First-principles data

When Zn₂Pt₂Pd₅ (#9) is calculated with DFT (r2SCAN), the Pd 4d partial density of states at the Fermi level per eV per Pd atom is 1.05, the Pt 5d partial density of states at the Fermi level per eV per Pt atom is 1.47 and the Zn 3d partial density of states at the Fermi level per eV per Zn atom is 0.009.
When AuSbO4 (C2/c) is calculated with DFT (r2SCAN), the atomic volume is 17 Å3/atom.
When MoAlSbO₆ (#163) is calculated with DFT (r2SCAN), the K/G is 2.10, the longitudinal wave speed cL is 7.91 km/s, the shear wave velocity is 4.27 km/s, the Debye-averaged speed of sound is 4.77 km/s, the Debye characteristic temperature is 647 K and the lower limit of lattice thermal conductivity is 1.9 W/(m·K).
When Sn₂Au₃Ge₂ (#12) is calculated with DFT (r2SCAN), the bare Drude plasma energy is 5.71 eV, the lowest principal unscreened plasma frequency is 5.02 eV, the lowest bulk plasmon energy is 11.98 eV, the −ε1/ε2 at 633 nm is 0.88, the solar absorptivity of the opaque material is 25 % and the daylight transmission at 10 nm thickness is 16 %.
When Ti6CoNi (I4/mmm) is calculated with DFT (r2SCAN), the average Bader volume of Ti is 14.1 Å3, the average Bader volume of Co is 18.0 Å3 and the average Bader volume of Ni is 17.8 Å3.
When PtRh₆Ru₂ (#12) is calculated with DFT (r2SCAN), the first-neighbor distance r(Ru–Rh) is 2.65 Å and the first-neighbor distance r(Rh–Pt) is 2.69 Å.
We ran DFT (r2SCAN) on Mo₃KSe₃ (#176) and found that its elastic shear modulus is 20.4 GPa, its tensile modulus is 51.4 GPa, its Poisson ratio (ν) is 0.26, its ρ is 5.71 g/cm^3, its bulk modulus is 26.5 GPa and its universal anisotropic index is 5.0.
When KLaCr2O8 (P21/c) is calculated with DFT (r2SCAN), the chromium 3d occupation number per atom is 3.9, the occupied Cr 3d band centre relative to the VBM is -3.52 eV, the oxygen 2p occupation number per atom is 4.7 and the occupied O 2p band centre relative to the VBM is -1.94 eV.
We ran DFT (r2SCAN) on BiAu₁₄Ag (#123) and found that its dNN(Au–Au) is 2.87 Å, its first-neighbor distance r(Ag–Au) is 2.95 Å and its first-neighbor distance r(Au–Bi) is 2.98 Å.
We ran DFT (r2SCAN) on Al₈Si (#139) and found that its ωp is 10.59 eV, its root-mean-square Fermi velocity is 13.5 ×10⁵ m/s, its λ × ρ0 is 6.30 ×10⁻¹⁶ Ω m², its lowest plasma frequency ωp is 10.53 eV, its largest principal value of ωp is 10.62 eV and its ρλ along the most favorable axis is 6.30 ×10⁻¹⁶ Ω m².
When Bi₄InCa₂ (#139) is calculated with r2SCAN+rVV10, the average Bader volume of Ca is 15.6 Å3, the average Bader volume of In is 27.6 Å3 and the average Bader volume of Bi is 40.6 Å3.
We ran r2SCAN+rVV10 on C₁₄H₈Cl₂N₂O₄ (#2) and found that its average QTAIM charge of C is 0.41 e, its average QTAIM charge of H is 0.24 e, its average QTAIM charge of O is -1.19 e, its average QTAIM charge of N is -1.29 e and its average QTAIM charge of Cl is -0.18 e.
When C12H8Cl2N2O4S (P-1) is calculated with r2SCAN+rVV10, the principal component of the electric field gradient at the sulfur site is 3.91 ×10²¹ V/m², the sulfur electric field gradient (EFG) asymmetry parameter is 0.41, the S quadrupolar coupling magnitude is 6.56 MHz and the highest-frequency S NQR line is 3.37 MHz.
We ran DFT (r2SCAN) on In₄PtSr (#63) (remark: metallic, and in good metals electrons carry most of the heat) and found that its K/G is 2.02, its longitudinal wave speed cL is 3.49 km/s, its shear wave velocity is 1.90 km/s, its Debye-averaged speed of sound is 2.12 km/s, its Debye characteristic temperature is 217 K and its lower limit of lattice thermal conductivity is 0.48 W/(m·K).
When Sn₃CuSr₂ (#69) is calculated with DFT (r2SCAN), the elastic constant C44 is 21.1 GPa, the elastic constant C55 is 35.0 GPa and the elastic constant C66 is 22.4 GPa.
When PbPdDy (#189) is calculated with DFT (r2SCAN), the principal component of the electric field gradient at the lead site is -20.6 ×10²¹ V/m² and the lead electric field gradient (EFG) asymmetry parameter is 0.25.
When SnRh₈Y₃ (#160) is calculated with DFT (r2SCAN), the atomic volume is 17 Å3/atom.
We ran r2SCAN+U on LiAc3Cr2O9 (C2) and found that its elastic constant C46 is 7.8 GPa.
We ran DFT (r2SCAN) on CrAl₂InSe₆ (#15) and found that its largest spin magnetic moment in an atom-centered sphere is 2.96 μB.
When Ca2Cu3Al9 (C2/c) is calculated with DFT (r2SCAN), the average QTAIM charge of Ca is 1.23 e, the average QTAIM charge of Cu is -1.83 e and the average QTAIM charge of Al is 0.34 e.
When La2Sn2O7 (Fd-3m) is calculated with r2SCAN+SOC, the SO split-off energy is 0.019 eV, the energy separation of the spin-split valence bands is 0.00 meV, the valence-band spin-splitting coefficient α is 0.00 eV Å, the spin-splitting energy ΔE (CB) is 0.00 meV and the conduction-band spin-splitting coefficient α is 0.00 eV Å.
When Ga₃Pt₁₂Ge (#123) is calculated with DFT (r2SCAN), the principal component of the electric field gradient at the germanium site is 0.39 ×10²¹ V/m², the germanium electric field gradient (EFG) asymmetry parameter is 0.00, the Ge quadrupolar coupling magnitude is 1.84 MHz and the highest-frequency Ge NQR line is 0.307 MHz.
We ran r2SCAN+U on UCaTlBr₆ (#163) and found that its magnetic polarization J is 0.10 T.
When Ti₂SbS (#160) is calculated with DFT (r2SCAN), the interband contribution to ε2 at 3 eV is 15 and the interband contribution to ε2 at 5 eV is 7.4.
When Ca2RhIrSn4 (Amm2) is calculated with DFT (r2SCAN), the principal component of the electric field gradient at the rhodium site is -3.48 ×10²¹ V/m² and the rhodium electric field gradient (EFG) asymmetry parameter is 0.92.
We ran r2SCAN+U on Pd₃NiNa₄O₈ (#12) and found that its energy separation to the next valence band of the same spin is 0.03 eV.
We ran r2SCAN+rVV10 on Bi₁₁Sb (#8) and found that its average Bader volume of Bi is 35.2 Å3 and its average Bader volume of Sb is 34.5 Å3.
We ran DFT (r2SCAN) on CaSr (#123) and found that its computed Eg is 0.0 eV.
We ran DFT (r2SCAN) on ZnGeO3 (C2/c) and found that its effective mass of holes at 3° to the ab-plane normal is 1.7 m_e, its mh* along b is 3.0 m_e and its mh* (3° from a) is 4.4 m_e.
When AgHfO₅As (#15) is calculated with DFT (r2SCAN), the arsenic 4p occupation number per atom is 1.2, the occupied As 4p band centre relative to the VBM is -6.19 eV, the oxygen 2p occupation number per atom is 5.0 and the occupied O 2p band centre relative to the VBM is -3.57 eV.
We ran DFT (r2SCAN) on Pb₂TcTh₆ (#189) and found that its 450 nm reflectance is 58 %, its 550 nm reflectance is 62 %, its 633 nm reflectance is 65 % and its 650 nm reflectance is 66 %.
We ran r2SCAN+rVV10 on InAg₂CsCl₆ (#146) and found that its electron DOS mass mde is 0.42 m_e, its conduction-band effective DOS at 300 K is 6.8e+18 cm^-3, its CB1–CB2 separation is 1.63 eV, its mh is 2.7 m_e, its density of states effective mass of holes is 8.6 m_e and its hole effective density of states (Nv) at 300 K is 6.3e+20 cm^-3.